{"compound": "perovskite MgKF3", "space_group": "Pm-3m, no. 221", "method": "r2SCAN", "enthalpy of formation [eV atom⁻¹]": -3.58}